First-principles data

compound & case & theory & remark & ¹⁷O C_Q [MHz] \\
\hline
amorphous oxide of In and Zn in the atomic ratio 5:1 & O atom (bonded to 1 In and 3 Zn; 2.81 Å from the defect) at interstitial H (charge -1; as a hydroxyl; nearest metals Zn at 2.5 Å, Zn at 2.7 Å, In at 2.8 Å, In at 2.8 Å and In at 2.9 Å) & HSE06 on r2SCAN geometries & such values missed their lab check; a learned potential made the glass; it may ionize in a larger cell; metals trap two of the electrons, and in HSE06 such forms are almost never as stable as charge +1; the sign means little, as η is near 1 & 2.01 \\
amorphous Ga-Zn oxide (Ga:Zn = 5:1) & O atom (bonded to 3 Ga; 3.12 Å from the defect) at interstitial H (charge +1; as a hydroxyl; nearest metals Ga at 2.3 Å, Ga at 2.4 Å, Ga at 2.7 Å, Ga at 2.9 Å and Ga at 3.0 Å) & LAK on r2SCAN geometries & such values missed their lab check; a learned potential made the glass & 4.54 \\
amorphous In-Ga-Zn oxide (In:Ga:Zn = 4:1:1) & O atom (bonded to 1 In, 1 Ga and 1 Zn; 2.94 Å from the defect) at an O vacancy (charge +2; the missing O was bonded to 2 In and 1 Zn; nearest metals Zn at 1.9 Å, In at 1.9 Å, In at 2.3 Å, In at 3.1 Å and In at 3.2 Å) & HSE06 on r2SCAN geometries & such values missed their lab check; a learned potential made the glass & 6.13 \\
amorphous indium gallium zinc oxide with an atomic ratio of In:Ga:Zn = 2:1:1 & O atom (bonded to 2 In and 1 Ga; 2.65 Å from the defect) at interstitial H (charge +1; as a hydroxyl; nearest metals Zn at 2.6 Å, In at 2.7 Å, In at 3.0 Å, In at 3.0 Å and In at 3.0 Å) & HSE06 on r2SCAN geometries & such values missed their lab check; a learned potential made the glass; includes a lasting rearrangement of the glass & 4.02 \\